Relaxed structures from a DFT study of interstitial F at the Si core of the basal 90° Shockley partial in SiC (P63mc)

They can include metastable forms and reference structures, such as a clean host or a free molecule. Learned potentials proposed many of the starting structures, and made any amorphous part.

The defect in the dipole's cell (C448FSi448, net moment 1 μB), relaxed in r2SCAN:
897
Lattice="19.5527 -20.1928 -1.5565 17.7566 20.1928 1.5522 0 0 12.3107" pbc="T T T"
Si 8.972 -2.386 -0.184
C 8.887 -5.506 -0.063
C 17.603 -17.954 -0.019
Si 19.39 -17.335 -0.013
C 19.469 -15.442 -0.014
Si 15.968 -14.768 -0.018
Si 21.255 -14.82 -0.013
C 15.985 -12.885 -0.015
C 21.29 -12.919 -0.014
Si 14.215 -12.265 -0.016
Si 19.519 -12.283 -0.013
Si 24.856 -12.308 -0.019
C 14.207 -10.394 -0.015
C 19.521 -10.393 -0.011
C 24.865 -10.397 -0.013
Si 12.43 -9.787 -0.017
Si 17.743 -9.761 -0.011
Si 23.081 -9.758 -0.01
Si 28.432 -9.751 -0.014
C 12.409 -7.914 -0.02
C 17.715 -7.87 -0.009
C 23.066 -7.851 -0.006
C 28.436 -7.819 -0.006
Si 8.881 -7.355 -0.036
Si 14.167 -7.28 -0.012
Si 19.483 -7.241 -0.006
Si 24.846 -7.207 -0.005
Si 30.224 -7.177 -0.009
C 14.124 -5.403 -0.007
C 19.425 -5.352 -0.002
C 24.806 -5.303 0
C 30.24 -5.244 -0.006
Si 10.641 -4.886 -0.019
Si 5.408 -4.815 -0.023
Si 15.868 -4.746 -0.003
Si 21.189 -4.711 -0.001
Si 32.07 -4.665 -0.009
Si 26.59 -4.637 0.012
C 10.65 -3.055 -0.007
C 5.492 -2.928 -0.02
C 15.766 -2.856 0.007
C 21.071 -2.816 0.001
C 32.154 -2.762 -0.013
C 26.491 -2.733 0.036
Si 13.983 -2.252 0.007
Si 3.792 -2.239 0.009
Si 19.255 -2.201 0.004
Si 24.624 -2.142 0.013
Si 30.366 -2.044 -0.022
F 28.562 -0.722 0.009
C 13.781 -0.364 0.032
C 19.049 -0.315 0.009
C 24.332 -0.259 0.025
C 36.029 -0.297 -0.014
C 4.061 -0.346 0.068
Si 5.937 0.244 0.121
Si 11.989 0.231 0.073
Si 27.439 0.471 0.1
Si 9.406 0.206 1.202
C 8.071 -3.029 1.363
C 8.971 2.098 1.414
C 20.247 -17.977 1.53
C 22.13 -15.464 1.528
C 16.822 -15.421 1.522
Si 18.599 -14.801 1.525
Si 23.928 -14.849 1.521
C 13.333 -12.871 1.523
C 18.631 -12.907 1.525
C 23.958 -12.938 1.522
Si 16.865 -12.273 1.526
Si 22.183 -12.295 1.525
C 11.55 -10.409 1.522
C 16.861 -10.392 1.527
C 22.189 -10.397 1.528
C 27.539 -10.403 1.523
Si 9.772 -9.81 1.52
Si 15.085 -9.771 1.526
Si 20.407 -9.762 1.529
Si 25.759 -9.753 1.527
C 9.763 -7.945 1.509
C 15.059 -7.889 1.526
C 20.383 -7.864 1.533
C 25.754 -7.832 1.533
Si 11.526 -7.324 1.524
Si 16.819 -7.254 1.53
Si 22.158 -7.231 1.534
Si 27.539 -7.177 1.536
C 6.256 -5.459 1.514
C 11.505 -5.463 1.529
C 16.764 -5.37 1.535
C 22.103 -5.338 1.539
C 27.526 -5.253 1.549
Si 8.028 -4.878 1.457
Si 13.237 -4.785 1.531
Si 18.518 -4.726 1.538
Si 23.875 -4.69 1.541
Si 29.332 -4.583 1.54
C 2.891 -2.872 1.539
C 13.163 -2.894 1.545
C 18.402 -2.834 1.543
C 23.753 -2.793 1.549
C 29.334 -2.631 1.548
Si 6.373 -2.359 1.525
Si 11.393 -2.309 1.528
Si 16.602 -2.215 1.548
Si 21.921 -2.185 1.547
Si 33.119 -2.156 1.521
C 1.355 -0.315 1.547
C 21.686 -0.302 1.548
C 33.404 -0.264 1.498
Si 19.888 0.324 1.549
Si 35.193 0.345 1.522
Si 30.13 0.573 1.512
C 3.364 2.196 1.548
C 19.729 2.217 1.55
C 30.163 2.414 1.54
Si 5.191 2.798 1.543
Si 10.755 2.761 1.517
Si 31.929 2.957 1.53
C 5.256 4.699 1.535
C 10.691 4.665 1.532
C 16.069 4.715 1.546
C 21.402 4.741 1.549
C 26.683 4.81 1.548
C 31.957 4.826 1.534
Si 7.062 5.311 1.509
Si 12.472 5.322 1.541
Si 17.84 5.356 1.546
Si 28.437 5.458 1.537
C 7.081 7.233 1.527
C 12.445 7.233 1.542
C 17.799 7.251 1.545
C 23.124 7.268 1.545
C 28.43 7.321 1.535
Si 10.656 7.862 1.539
Si 16.014 7.874 1.544
Si 21.346 7.88 1.544
Si 26.654 7.91 1.541
C 10.657 9.782 1.543
C 16.007 9.769 1.544
C 21.331 9.759 1.542
C 26.644 9.771 1.535
Si 14.229 10.411 1.544
Si 19.56 10.394 1.543
Si 24.868 10.378 1.538
C 24.865 12.246 1.534
C 14.249 12.318 1.547
C 19.572 12.285 1.543
Si 16.039 12.935 1.546
Si 21.347 12.896 1.541
C 16.094 14.829 1.548
C 21.389 14.778 1.541
Si 17.891 15.452 1.547
Si 16.26 18 1.548
Si 27.357 -2.073 1.6
C 11.154 -0.419 1.594
C 16.386 -0.329 1.564
Si 3.161 0.304 1.565
Si 14.566 0.287 1.587
Si 25.116 0.381 1.616
C 14.382 2.181 1.553
C 24.985 2.271 1.564
Si 16.154 2.824 1.55
Si 21.477 2.856 1.551
Si 26.708 2.944 1.583
Si 23.156 5.386 1.551
C 18.008 17.348 1.552
C 26.904 -0.2 1.733
C 6.748 -0.523 1.757
C 8.279 -0.527 2.471
Si 8.807 -2.358 2.906
Si 8.88 -7.342 3.044
C 8.876 -5.482 3.019
Si 10.614 -4.831 3.05
C 30.854 -0.22 3.002
Si 32.603 0.379 3.042
Si 7.947 2.722 2.972
C 7.96 4.645 3.026
C 17.591 -17.958 3.06
Si 19.382 -17.337 3.066
C 19.463 -15.445 3.064
Si 15.956 -14.78 3.061
Si 21.251 -14.821 3.065
C 15.98 -12.894 3.063
C 21.287 -12.919 3.064
Si 14.213 -12.271 3.064
Si 19.516 -12.286 3.066
Si 24.858 -12.31 3.058
C 14.208 -10.399 3.065
C 19.52 -10.395 3.068
C 24.866 -10.399 3.065
Si 12.432 -9.793 3.061
Si 17.742 -9.763 3.067
Si 23.081 -9.76 3.068
Si 28.432 -9.752 3.064
C 12.415 -7.925 3.058
C 17.714 -7.872 3.07
C 23.065 -7.853 3.072
C 28.436 -7.821 3.073
Si 14.169 -7.281 3.063
Si 19.482 -7.243 3.072
Si 24.845 -7.21 3.074
Si 30.224 -7.182 3.07
C 14.127 -5.404 3.066
C 19.423 -5.354 3.077
C 24.802 -5.308 3.082
C 30.241 -5.254 3.073
Si 5.409 -4.82 3.064
Si 15.867 -4.744 3.074
Si 21.186 -4.714 3.079
Si 32.073 -4.675 3.067
Si 26.585 -4.644 3.096
C 5.497 -2.942 3.072
C 10.573 -2.936 3.058
C 15.763 -2.851 3.083
C 21.063 -2.821 3.085
C 32.158 -2.777 3.064
C 26.479 -2.744 3.128
Si 3.788 -2.248 3.079
Si 13.974 -2.245 3.089
Si 19.25 -2.2 3.084
Si 24.61 -2.156 3.099
Si 30.37 -2.076 3.053
C 13.695 -0.363 3.144
C 3.979 -0.35 3.107
C 19.037 -0.316 3.083
C 24.282 -0.283 3.112
C 36.021 -0.297 3.073
Si 5.771 0.241 3.145
Si 0.519 0.324 3.091
Si 17.24 0.312 3.092
Si 22.5 0.341 3.097
C 6.076 2.132 3.066
C 11.664 2.123 3.088
C 17.07 2.206 3.087
C 22.363 2.234 3.09
C 32.736 2.273 3.066
C 27.56 2.394 3.13
Si 2.5 2.833 3.091
Si 13.454 2.787 3.092
Si 18.826 2.842 3.086
Si 24.1 2.886 3.099
Si 34.51 2.883 3.072
Si 29.296 3.025 3.081
C 13.379 4.686 3.083
C 18.744 4.729 3.084
C 24.046 4.767 3.09
C 29.313 4.87 3.075
Si 9.763 5.284 3.066
Si 15.159 5.34 3.085
Si 20.505 5.369 3.084
Si 25.796 5.42 3.09
Si 31.084 5.452 3.074
C 9.761 7.214 3.076
C 15.123 7.244 3.083
C 20.466 7.257 3.082
C 25.777 7.292 3.08
Si 7.981 7.868 3.07
Si 13.334 7.868 3.083
Si 18.685 7.877 3.083
Si 24 7.891 3.081
Si 29.314 7.921 3.077
C 13.33 9.776 3.083
C 18.673 9.765 3.082
C 23.986 9.76 3.077
Si 11.551 10.433 3.082
Si 16.899 10.402 3.082
Si 22.213 10.384 3.08
C 16.918 12.301 3.083
C 22.217 12.265 3.079
C 11.563 12.36 3.085
Si 18.7 12.918 3.083
Si 23.99 12.865 3.072
Si 13.362 12.965 3.083
C 18.753 14.808 3.085
C 13.405 14.866 3.084
Si 20.539 15.426 3.083
Si 15.218 15.475 3.085
C 15.33 17.373 3.085
Si 18.915 17.981 3.092
Si 11.819 0.223 3.189
Si 27.759 0.546 3.304
Si 8.342 0.215 4.293
Si 29.931 0.519 4.417
C 8.057 -3.008 4.496
C 8.8 2.084 4.503
C 20.244 -17.976 4.602
C 22.128 -15.463 4.602
C 16.812 -15.431 4.599
Si 18.592 -14.807 4.603
Si 23.927 -14.848 4.596
C 13.327 -12.887 4.601
C 18.627 -12.911 4.604
C 23.958 -12.937 4.597
Si 16.861 -12.278 4.603
Si 22.182 -12.295 4.603
C 11.551 -10.409 4.599
C 16.86 -10.395 4.605
C 22.19 -10.396 4.607
C 27.539 -10.406 4.6
Si 9.773 -9.811 4.595
Si 15.085 -9.77 4.603
Si 20.407 -9.762 4.607
Si 25.759 -9.754 4.605
C 9.763 -7.948 4.582
C 15.058 -7.888 4.604
C 20.384 -7.863 4.61
C 25.755 -7.832 4.612
Si 11.525 -7.322 4.588
Si 16.818 -7.254 4.608
Si 22.159 -7.23 4.612
Si 27.539 -7.179 4.617
C 6.256 -5.465 4.596
C 11.503 -5.458 4.582
C 16.763 -5.369 4.613
C 22.105 -5.336 4.619
C 27.524 -5.251 4.631
Si 8.019 -4.87 4.556
Si 13.243 -4.796 4.605
Si 18.516 -4.726 4.616
Si 23.878 -4.687 4.625
Si 29.325 -4.592 4.607
C 2.894 -2.866 4.619
C 13.178 -2.916 4.617
C 18.399 -2.834 4.623
C 23.759 -2.793 4.641
C 29.316 -2.615 4.602
Si 11.412 -2.362 4.628
Si 6.377 -2.3 4.608
Si 16.602 -2.215 4.623
Si 21.916 -2.182 4.629
Si 33.119 -2.164 4.597
C 1.371 -0.316 4.638
C 16.398 -0.329 4.63
C 21.647 -0.302 4.619
C 33.378 -0.273 4.599
Si 14.591 0.29 4.645
Si 19.866 0.324 4.624
Si 35.176 0.343 4.612
Si 25.089 0.367 4.647
C 3.378 2.189 4.632
C 14.398 2.184 4.627
C 19.72 2.219 4.625
C 24.969 2.269 4.642
C 30.129 2.37 4.598
Si 10.686 2.689 4.6
Si 5.211 2.784 4.627
Si 16.161 2.827 4.626
Si 21.466 2.86 4.624
Si 31.892 2.931 4.603
C 10.659 4.624 4.611
C 5.264 4.689 4.615
C 16.074 4.717 4.623
C 21.399 4.745 4.623
C 26.672 4.825 4.639
C 31.943 4.806 4.609
Si 7.07 5.298 4.588
Si 12.455 5.301 4.618
Si 17.843 5.357 4.623
Si 23.15 5.398 4.62
Si 28.432 5.451 4.623
C 7.084 7.225 4.605
C 12.438 7.222 4.619
C 17.801 7.252 4.622
C 23.121 7.276 4.618
C 28.43 7.318 4.618
Si 10.655 7.862 4.615
Si 16.015 7.874 4.621
Si 21.344 7.883 4.62
Si 26.654 7.908 4.618
C 10.657 9.782 4.618
C 16.007 9.77 4.621
C 21.33 9.761 4.619
C 26.643 9.769 4.611
Si 14.229 10.413 4.62
Si 19.559 10.394 4.621
Si 24.869 10.379 4.615
C 14.249 12.321 4.621
C 19.571 12.285 4.621
C 24.866 12.25 4.61
Si 16.039 12.936 4.622
Si 21.346 12.895 4.619
C 16.093 14.83 4.622
C 21.389 14.776 4.62
Si 17.891 15.453 4.624
C 18.007 17.351 4.629
Si 16.257 18 4.625
Si 27.351 -2.058 4.67
C 6.597 -0.403 4.686
Si 3.189 0.298 4.665
Si 26.683 2.961 4.661
C 11.024 -0.532 4.838
C 26.882 -0.218 4.791
C 9.482 -0.554 5.514
Si 8.973 -2.386 5.971
C 30.634 -0.211 6.043
C 17.591 -17.96 6.131
Si 19.383 -17.339 6.139
C 19.464 -15.446 6.14
Si 15.949 -14.79 6.138
Si 21.252 -14.822 6.141
C 15.975 -12.9 6.141
C 21.288 -12.92 6.142
Si 14.211 -12.27 6.138
Si 19.517 -12.286 6.142
Si 24.857 -12.309 6.136
C 14.205 -10.398 6.14
C 19.52 -10.395 6.144
C 24.865 -10.398 6.143
Si 12.429 -9.788 6.138
Si 17.742 -9.763 6.143
Si 23.083 -9.757 6.145
Si 28.433 -9.757 6.141
C 12.409 -7.915 6.135
C 17.714 -7.872 6.146
C 28.44 -7.831 6.148
Si 8.881 -7.356 6.119
Si 14.167 -7.28 6.143
Si 19.482 -7.242 6.149
Si 30.23 -7.197 6.137
C 8.887 -5.506 6.092
C 14.124 -5.403 6.148
C 30.253 -5.28 6.131
Si 10.641 -4.887 6.136
Si 5.408 -4.815 6.133
Si 32.075 -4.68 6.139
C 10.65 -3.055 6.148
C 5.492 -2.928 6.135
C 32.158 -2.774 6.131
Si 30.364 -2.103 6.116
C 24.212 -0.272 6.144
C 36.023 -0.3 6.143
Si 32.498 0.378 6.105
C 11.691 2.124 6.144
C 32.705 2.262 6.14
Si 7.958 2.725 6.09
Si 34.491 2.872 6.148
C 7.964 4.648 6.126
Si 9.764 5.288 6.145
Si 7.981 7.867 6.147
C 23.07 -7.847 6.15
Si 24.852 -7.202 6.152
C 19.422 -5.353 6.155
C 24.818 -5.293 6.162
Si 15.867 -4.746 6.153
Si 21.185 -4.712 6.158
Si 26.608 -4.62 6.188
C 15.767 -2.854 6.163
C 21.058 -2.819 6.165
C 26.547 -2.683 6.247
Si 13.983 -2.251 6.163
Si 3.793 -2.239 6.164
Si 19.246 -2.199 6.164
Si 24.62 -2.127 6.188
C 13.782 -0.363 6.188
C 4.063 -0.346 6.224
C 19.03 -0.314 6.17
Si 11.99 0.232 6.229
Si 0.511 0.324 6.163
Si 17.228 0.312 6.177
Si 22.468 0.344 6.153
C 6.107 2.141 6.182
C 17.066 2.206 6.169
C 22.348 2.241 6.161
C 27.519 2.351 6.217
Si 2.496 2.835 6.164
Si 13.466 2.798 6.157
Si 18.825 2.841 6.166
Si 24.071 2.925 6.159
Si 29.272 2.943 6.16
C 13.385 4.692 6.158
C 18.744 4.729 6.163
C 24.034 4.794 6.157
C 29.3 4.818 6.157
Si 15.163 5.342 6.16
Si 20.505 5.369 6.163
Si 25.788 5.437 6.17
Si 31.07 5.427 6.151
C 9.762 7.216 6.153
C 15.125 7.245 6.16
C 20.467 7.258 6.161
C 25.773 7.304 6.16
Si 13.336 7.867 6.157
Si 18.686 7.878 6.161
Si 23.997 7.895 6.158
Si 29.314 7.922 6.154
C 13.333 9.774 6.158
C 18.673 9.765 6.16
C 23.984 9.763 6.154
Si 11.553 10.426 6.157
Si 16.899 10.402 6.16
Si 22.212 10.385 6.158
C 11.568 12.348 6.157
C 16.917 12.301 6.161
C 22.217 12.266 6.157
Si 18.699 12.919 6.16
Si 23.99 12.862 6.151
Si 13.364 12.96 6.16
C 18.753 14.809 6.162
C 13.409 14.861 6.16
Si 20.54 15.429 6.161
Si 15.22 15.473 6.161
C 15.33 17.372 6.161
Si 18.917 17.981 6.172
Si 5.938 0.243 6.277
Si 27.168 0.535 6.512
Si 9.406 0.206 7.358
C 8.071 -3.029 7.518
Si 8.028 -4.879 7.612
C 33.366 -0.273 7.638
Si 25.069 0.525 7.584
C 8.972 2.098 7.569
C 20.246 -17.977 7.681
C 22.13 -15.464 7.681
C 16.819 -15.425 7.675
Si 18.596 -14.803 7.678
Si 23.928 -14.849 7.676
C 13.332 -12.875 7.678
C 18.629 -12.908 7.68
C 23.958 -12.938 7.676
Si 16.863 -12.275 7.678
Si 22.183 -12.294 7.68
C 11.55 -10.408 7.677
C 16.861 -10.393 7.68
C 22.191 -10.395 7.683
C 27.54 -10.406 7.679
Si 9.772 -9.809 7.676
Si 15.085 -9.772 7.679
Si 20.408 -9.761 7.683
Si 25.76 -9.754 7.682
C 9.762 -7.944 7.665
C 15.059 -7.89 7.68
C 20.385 -7.862 7.687
C 25.758 -7.833 7.689
Si 11.526 -7.324 7.68
Si 16.819 -7.254 7.685
Si 22.16 -7.228 7.689
Si 27.545 -7.187 7.69
C 6.256 -5.459 7.67
C 11.505 -5.463 7.685
C 16.763 -5.37 7.691
C 22.106 -5.335 7.695
C 27.55 -5.268 7.7
Si 13.236 -4.785 7.686
Si 18.516 -4.726 7.694
Si 23.878 -4.682 7.698
Si 29.379 -4.652 7.686
C 2.891 -2.872 7.694
C 13.163 -2.894 7.7
C 18.398 -2.833 7.703
C 23.752 -2.79 7.705
C 29.449 -2.755 7.681
Si 6.373 -2.359 7.681
Si 11.393 -2.309 7.683
Si 16.6 -2.215 7.706
Si 21.918 -2.18 7.702
Si 33.117 -2.166 7.674
C 11.154 -0.419 7.75
C 1.356 -0.316 7.7
C 16.385 -0.328 7.726
C 21.665 -0.297 7.703
Si 3.161 0.303 7.719
Si 14.566 0.288 7.746
Si 19.877 0.326 7.708
Si 35.171 0.341 7.668
Si 29.939 0.398 7.651
C 3.364 2.195 7.703
C 14.383 2.181 7.71
C 19.724 2.22 7.705
C 30.097 2.292 7.694
C 24.918 2.381 7.712
Si 5.191 2.798 7.698
Si 10.755 2.761 7.672
Si 16.155 2.824 7.707
Si 21.47 2.862 7.703
Si 31.871 2.9 7.685
Si 26.669 2.993 7.742
C 5.256 4.699 7.69
C 10.691 4.664 7.687
C 16.071 4.715 7.702
C 21.4 4.746 7.704
C 26.671 4.847 7.718
C 31.931 4.785 7.689
Si 7.063 5.311 7.664
Si 12.472 5.321 7.697
Si 17.842 5.356 7.702
Si 23.151 5.399 7.705
Si 28.433 5.46 7.691
C 7.082 7.233 7.682
C 12.446 7.232 7.697
C 17.801 7.251 7.7
C 23.122 7.277 7.7
C 28.43 7.324 7.69
Si 10.658 7.861 7.693
Si 16.015 7.874 7.7
Si 21.345 7.883 7.7
Si 26.654 7.912 7.697
C 10.659 9.779 7.696
C 16.007 9.769 7.699
C 21.33 9.761 7.697
C 26.644 9.773 7.69
Si 14.229 10.41 7.698
Si 19.559 10.395 7.699
Si 24.867 10.377 7.693
C 24.864 12.246 7.689
C 14.248 12.317 7.699
C 19.571 12.286 7.699
Si 16.038 12.935 7.7
Si 21.347 12.896 7.696
C 16.093 14.829 7.7
C 21.389 14.778 7.697
Si 17.891 15.451 7.702
C 18.006 17.348 7.706
Si 16.257 17.998 7.701
Si 27.652 -2.095 7.752
C 6.749 -0.523 7.912
C 28.172 -0.24 7.864
C 8.279 -0.527 8.626
Si 8.807 -2.358 9.061
C 30.833 -0.239 9.147
Si 7.947 2.722 9.127
C 17.599 -17.955 9.209
Si 19.386 -17.335 9.217
C 19.467 -15.443 9.217
Si 15.968 -14.769 9.216
Si 21.253 -14.819 9.218
C 15.986 -12.886 9.219
C 21.288 -12.918 9.218
Si 14.216 -12.267 9.217
Si 19.518 -12.283 9.219
Si 24.859 -12.31 9.214
C 14.209 -10.397 9.218
C 19.521 -10.393 9.221
C 24.867 -10.399 9.22
Si 12.432 -9.792 9.216
Si 17.742 -9.762 9.22
Si 23.083 -9.757 9.222
Si 28.433 -9.755 9.22
C 12.415 -7.924 9.214
C 17.715 -7.871 9.223
C 23.07 -7.847 9.227
C 28.44 -7.828 9.229
Si 8.88 -7.342 9.199
Si 14.169 -7.281 9.218
Si 19.483 -7.241 9.226
Si 24.852 -7.202 9.228
Si 30.232 -7.197 9.23
C 8.876 -5.481 9.175
C 14.127 -5.404 9.221
C 19.424 -5.353 9.232
C 24.819 -5.294 9.23
C 30.259 -5.285 9.237
Si 5.409 -4.82 9.219
Si 10.614 -4.831 9.205
Si 15.866 -4.744 9.23
Si 21.187 -4.71 9.234
Si 32.084 -4.687 9.227
Si 26.61 -4.626 9.225
C 5.497 -2.942 9.227
C 10.573 -2.936 9.213
C 15.762 -2.851 9.241
C 21.064 -2.817 9.241
C 32.184 -2.791 9.228
C 26.547 -2.698 9.212
Si 3.787 -2.248 9.234
Si 13.973 -2.245 9.245
Si 19.252 -2.2 9.242
Si 24.655 -2.123 9.207
Si 30.41 -2.109 9.218
C 19.047 -0.315 9.249
C 36.018 -0.298 9.216
C 24.354 -0.242 9.167
Si 0.518 0.323 9.24
Si 22.533 0.353 9.214
Si 32.582 0.369 9.193
C 6.076 2.132 9.221
C 11.664 2.124 9.244
C 17.073 2.206 9.245
C 22.356 2.242 9.245
C 32.731 2.265 9.216
Si 2.499 2.832 9.243
Si 13.454 2.787 9.249
Si 18.83 2.842 9.244
Si 34.504 2.878 9.221
Si 29.297 3.011 9.225
C 7.96 4.645 9.182
C 13.38 4.686 9.239
C 18.746 4.729 9.242
C 29.312 4.861 9.224
Si 9.763 5.284 9.221
Si 15.16 5.339 9.241
Si 20.507 5.369 9.243
Si 31.082 5.446 9.227
C 9.762 7.214 9.231
C 15.124 7.243 9.239
C 20.467 7.258 9.24
C 25.775 7.305 9.242
Si 7.981 7.867 9.225
Si 13.335 7.867 9.238
Si 18.686 7.877 9.239
Si 23.997 7.895 9.241
Si 29.315 7.923 9.23
C 13.333 9.774 9.238
C 18.673 9.765 9.238
C 23.984 9.763 9.234
Si 11.553 10.427 9.236
Si 16.899 10.402 9.238
Si 22.212 10.386 9.236
C 16.917 12.301 9.239
C 22.216 12.266 9.234
C 11.566 12.35 9.239
Si 18.699 12.918 9.238
Si 23.989 12.865 9.228
Si 13.364 12.96 9.238
C 18.752 14.808 9.24
C 13.408 14.86 9.237
Si 20.539 15.426 9.238
Si 15.22 15.473 9.239
C 15.329 17.372 9.238
Si 18.914 17.98 9.246
C 13.694 -0.363 9.301
C 3.979 -0.35 9.262
Si 5.771 0.241 9.3
Si 11.818 0.223 9.345
Si 17.245 0.313 9.254
C 27.55 2.383 9.276
Si 24.074 2.928 9.258
C 24.037 4.797 9.255
Si 25.789 5.439 9.255
Si 27.876 0.567 9.546
Si 8.341 0.215 10.448
Si 30.027 0.568 10.614
C 9.764 -7.947 10.738
Si 11.525 -7.322 10.744
C 11.503 -5.457 10.738
Si 8.019 -4.869 10.711
C 8.057 -3.008 10.651
C 29.34 -2.628 10.74
C 33.401 -0.269 10.738
Si 25.082 0.398 10.744
C 8.8 2.084 10.658
C 30.177 2.417 10.749
Si 7.069 5.298 10.743
C 20.246 -17.974 10.757
Si 16.762 -17.304 10.75
C 22.129 -15.462 10.756
C 16.828 -15.416 10.754
Si 18.603 -14.799 10.757
Si 23.927 -14.847 10.751
C 13.331 -12.874 10.756
C 18.633 -12.905 10.758
C 23.958 -12.937 10.752
Si 16.867 -12.269 10.757
Si 22.183 -12.294 10.757
C 11.551 -10.408 10.755
C 16.862 -10.389 10.759
C 22.19 -10.395 10.76
C 27.539 -10.405 10.756
Si 9.773 -9.81 10.751
Si 15.085 -9.768 10.758
Si 20.408 -9.76 10.761
Si 25.76 -9.752 10.76
C 15.058 -7.886 10.759
C 20.386 -7.861 10.764
C 25.756 -7.831 10.766
Si 16.819 -7.253 10.763
Si 22.162 -7.226 10.766
Si 27.541 -7.175 10.766
C 6.256 -5.465 10.751
C 16.764 -5.369 10.768
C 22.111 -5.33 10.77
C 27.528 -5.245 10.773
Si 13.243 -4.796 10.761
Si 18.517 -4.726 10.771
Si 23.887 -4.676 10.768
Si 29.337 -4.587 10.758
C 2.893 -2.866 10.774
C 13.177 -2.916 10.772
C 18.4 -2.834 10.778
C 23.782 -2.772 10.762
Si 11.411 -2.362 10.783
Si 6.377 -2.3 10.763
Si 16.603 -2.216 10.779
Si 21.937 -2.179 10.771
Si 33.128 -2.16 10.762
Si 27.347 -2.072 10.793
C 6.596 -0.403 10.842
C 1.369 -0.315 10.79
C 16.4 -0.33 10.788
C 21.718 -0.295 10.773
C 26.795 -0.22 10.801
Si 3.188 0.299 10.819
Si 14.592 0.29 10.801
Si 19.901 0.326 10.781
Si 35.188 0.345 10.757
C 3.378 2.19 10.786
C 14.399 2.183 10.783
C 19.729 2.218 10.785
C 24.97 2.287 10.785
Si 10.686 2.689 10.756
Si 5.21 2.784 10.781
Si 16.163 2.827 10.782
Si 21.475 2.857 10.787
Si 26.692 2.962 10.801
Si 31.927 2.956 10.757
C 10.658 4.624 10.767
C 5.263 4.689 10.77
C 16.074 4.717 10.779
C 21.401 4.742 10.784
C 26.678 4.823 10.795
C 31.96 4.826 10.764
Si 12.455 5.301 10.774
Si 17.844 5.357 10.78
Si 23.152 5.398 10.791
Si 28.436 5.456 10.771
C 7.084 7.225 10.76
C 12.438 7.222 10.775
C 17.801 7.252 10.778
C 23.121 7.276 10.782
C 28.43 7.321 10.77
Si 10.655 7.862 10.771
Si 16.016 7.874 10.777
Si 21.344 7.883 10.779
Si 26.654 7.912 10.777
C 10.659 9.781 10.776
C 16.007 9.77 10.777
C 21.33 9.761 10.775
C 26.644 9.771 10.769
Si 14.229 10.412 10.777
Si 19.558 10.394 10.776
Si 24.868 10.38 10.771
C 14.247 12.32 10.779
C 19.571 12.285 10.776
C 24.866 12.251 10.766
Si 16.038 12.936 10.778
Si 21.346 12.895 10.774
C 16.092 14.83 10.779
C 21.388 14.776 10.775
Si 17.891 15.453 10.78
C 18.006 17.351 10.784
Si 16.256 17.999 10.78
C 11.023 -0.532 10.994
C 9.482 -0.554 11.67
C 30.79 -0.142 12.222
Si 7.958 2.726 12.246
Si 0.514 0.326 12.317
Si 17.237 0.312 12.329
Si 22.533 0.344 12.33
Si 32.584 0.406 12.266
C 6.106 2.141 12.338
C 11.69 2.124 12.299
C 17.07 2.205 12.324
C 22.368 2.236 12.326
C 27.585 2.311 12.34
C 32.747 2.292 12.297
Si 2.497 2.836 12.319
Si 13.466 2.799 12.312
Si 18.829 2.84 12.323
Si 24.102 2.888 12.332
Si 29.323 2.987 12.3
C 7.963 4.648 12.281
C 13.384 4.693 12.313
C 18.744 4.728 12.32
C 24.047 4.768 12.326
C 29.311 4.844 12.307
Si 9.763 5.288 12.301
Si 15.162 5.343 12.315
Si 20.506 5.367 12.321
Si 25.794 5.427 12.328
Si 31.085 5.446 12.304
C 9.762 7.217 12.309
C 15.125 7.245 12.315
C 20.466 7.256 12.317
C 25.775 7.297 12.317
Si 7.981 7.868 12.303
Si 13.335 7.867 12.313
Si 18.685 7.877 12.317
Si 23.999 7.893 12.317
Si 29.315 7.924 12.308
C 13.332 9.775 12.314
C 18.673 9.764 12.316
C 23.985 9.762 12.311
Si 11.553 10.428 12.317
Si 16.899 10.402 12.316
Si 22.213 10.384 12.313
C 16.917 12.301 12.317
C 22.217 12.265 12.312
C 11.568 12.35 12.324
Si 18.699 12.919 12.316
Si 23.99 12.862 12.307
Si 13.364 12.961 12.321
C 18.753 14.809 12.317
C 13.41 14.861 12.325
Si 20.539 15.429 12.317
Si 15.221 15.474 12.321
C 15.335 17.371 12.322
Si 18.916 17.981 12.327
